ZnTe (zinc telluride), interstitial Ru | HSE06 | closest ruthenium–zinc distance, charge state +2: 2.79 Å | closest ruthenium–zinc distance, charge state +1: 2.71 Å | closest ruthenium–zinc distance, charge state 0: 2.65 Å | closest ruthenium–zinc distance, charge state -2: 2.44 Å